Computed values

Within PBEsol, Pb3ZnS4 (P4/mmm) is found to have a C44 of 12.92 GPa, a polycrystalline Poisson's ratio ν (Hill average) of 0.295, a longitudinal sound velocity vl (polycrystalline) of 3.549 km s⁻¹, a polycrystalline transverse sound velocity of 1.912 km s⁻¹ and a Debye temperature from elastic wave velocities of 221.0 K.

Within r2SCAN, Ti4Ru (I4/m) is found to have a N(E) within ~0.2 eV of EF of 1.255 states/eV per atom.

Sr4PtAu (P4/mmm) was studied in HSE06, where its V/N equals 36.1 Å³/atom.

Within HSE06, Ti2Ag (I4/mmm) (-1% uniaxial strain along [001]) is found to have a lowest Γ-point phonon frequency excluding acoustic modes (imaginary reported as negative) of 131.7 cm-1.

InAl2PAs2 (I-4m2) was studied in LDA, where its V/N equals 23.0 Å³/atom.

TaNb5N6 (P-62m) was studied in PBEsol, where its ΔEf equals -1.31 eV per atom.

NbIrCuAl (F-43m) was studied in HISS, where its polycrystalline Poisson's ratio ν (Hill average) equals 0.381.

Within PBEsol+DMFT, Nb2CdCl6 (C2/m) is found to have a calculated band-gap energy of 0.00 eV.

Within HSE06, VAl2 (Cmmm) (on the lattice of TiAl2) is found to have a N(E) within ~0.2 eV of EF of 0.462 states/eV per atom.

ScGaAl2N4 (P-42m) (-3% uniaxial strain along [001]) was studied in AM05, where its V/N equals 11.6 Å³/atom.

Within r2SCAN, SnGe4C7 (P3m1) is found to have a V/N of 11.7 Å³/atom.

Within LDA, Ga3B3As4Sb2 (P3m1) (remark: doubtful: it includes the strain energy of another functional's geometry) is found to have a ΔEf of 0.17 eV per atom.

Within HSE06, In4AlAs5 (R3m) is found to have a V/N of 27.3 Å³/atom.

Ti4GaC2Se (P-6m2) was studied in AM05, where its V/N equals 13.2 Å³/atom.

Within HSE06, Ga7P2Bi2Sb3 (R3m) is found to have a V/N of 27.2 Å³/atom.

Within MS-PBEl, Rh3Cu2In (P4/mmm) is found to have a magnetization M of 0.23 μB/atom.

Within r2SCAN, MgZnO2 (Pmmn) (at 4 GPa) is found to have a cell length a of 2.981 Å, a b-axis length of 4.202 Å, a unit-cell parameter c of 5.947 Å, a ρ of 5.425 g/cc, a mean nearest-neighbour (NN) spacing of 2.085 Å and a min. Zn–1NN distance of 2.101 Å.

Cu3TaS3Te (R3m) was studied in LDA, where its lowest Γ-point phonon frequency excluding acoustic modes (imaginary reported as negative) equals 83.01 cm-1.

AgCuF6 (P312) (+2.4% shear strain between [11-20] and [1-100]) was studied in HSE06 (remark: doubtful: two programs disagree under PBEsol), where its mean nearest-neighbour (NN) spacing equals 1.906 Å, its min. F–1NN distance equals 1.883 Å and its longest F–X distance (X = first-shell neighbor) equals 2.065 Å.

Ca2MgB2O6 (C2/m) was studied in HSE06+BSE, where its lowest direct exciton binding energy equals 0.865 eV and its index of refraction at 589 nm (excitons included) equals 1.846.

LiNi (R-3m) was studied in SCAN (remark: doubtful: the average over energy may be far from the value at the Fermi level itself, and can even change the other way), where its N(E) within ~0.2 eV of EF equals 0.839 states/eV per atom.

K3HF2 (P-3m1) was studied in LDA (remark: doubtful), where its hole effective mass mh* harmonically averaged over directions equals 3.956 m₀.

Within r2SCAN, MgZn3O4 (R3m) is found to have a V/N of 11.8 Å³/atom.

Within HSE06+BSE, Li2CaI4 (Cmmm) is found to have a lowest direct exciton binding energy of 0.665 eV, an energy of the first bright exciton of 4.255 eV and an index of refraction at 589 nm (excitons included) of 2.099.